DFT results

With LDA (VWN), we obtain for intermetallic CrHf2Pd (space group Fm-3m) (remark: doubtful) an average band velocity magnitude at EF of 2.377 10⁵ m/s.

With r²SCAN, we obtain for intermetallic Pd3Mg (space group I4/mmm) an average band velocity magnitude at EF of 3.040 10⁵ m/s.

Calculations on ruthenium monosilicide (space group Fm-3m) with DFT-LDA (remark: doubtful) yield an average band velocity magnitude at EF of 3.521 10⁵ m/s.

Calculations on SiGa (space group I-4m2) with GGA-PBEsol (remark: doubtful) yield an average band velocity magnitude at EF of 11.82 10⁵ m/s.

With GGA-PBEsol, we obtain for intermetallic USn (space group P63/mmc) an average band velocity magnitude at EF of 1.569 10⁵ m/s, a spin polarisation in the vicinity of the Fermi level of 38.71 %, a maximum atom-resolved spin moment of 2.203 μB and an energy relative to the P4/mmm phase of 396.8 meV atom⁻¹.

With r²SCAN, we obtain for intermetallic RuPtRhAl (space group F-43m) an average band velocity magnitude at EF of 2.134 10⁵ m/s.

Calculations on intermetallic LaHg2Tl (space group Fm-3m) with DFT-LDA yield an average band velocity magnitude at EF of 6.033 10⁵ m/s, a G_VRH of 14.01 GPa, an isotropic Young's modulus in the Voigt–Reuss–Hill (VRH) scheme of 39.30 GPa, a C11 of 75.33 GPa, a C12 of 63.26 GPa and a C44 of 24.35 GPa.

Calculations on ZnRhTe (zinc rhodium telluride) (space group F-43m) with r²SCAN yield an average band velocity magnitude at EF of 6.572 10⁵ m/s.

Calculations on Sr2PdCd (space group P4/mmm) with OFR2 (remark: doubtful) yield an average band velocity magnitude at EF of 5.349 10⁵ m/s.

Calculations on indium bismuthide (space group P-6m2) (-1% uniaxial deformation along [0001]) with r²SCAN yield an average band velocity magnitude at EF of 10.01 10⁵ m/s.

Calculations on intermetallic BaIn3 (space group Pm-3m) with DFT-LDA (remark: doubtful) yield an average band velocity magnitude at EF of 6.803 10⁵ m/s.

With rMS-RPBEl, we obtain for intermetallic Au2SnBi (space group P-6m2) an average band velocity magnitude at EF of 8.272 10⁵ m/s.

With GGA-PBEsol, we obtain for TaZnGa2 (space group P4/mmm) (on the lattice of TaZnAl2) (remark: doubtful) an average band velocity magnitude at EF of 6.066 10⁵ m/s.

Calculations on intermetallic Rh2CuAl (space group P2/m) (keeping the Ni2CuAl lattice) with OFR2 (remark: doubtful) yield an average band velocity magnitude at EF of 4.934 10⁵ m/s.

With WC, we obtain for B2 MnPd (space group Pm-3m) (-3% biaxial strain in the (111) plane, other dimensions held) (remark: not the ground state; doubtful) an average band velocity magnitude at EF of 4.699 10⁵ m/s.

With GGA-PBEsol, we obtain for CuSi (copper silicide) (space group P63/mmc) an average band velocity magnitude at EF of 7.976 10⁵ m/s and an energy relative to the Immm phase of 379.9 meV atom⁻¹.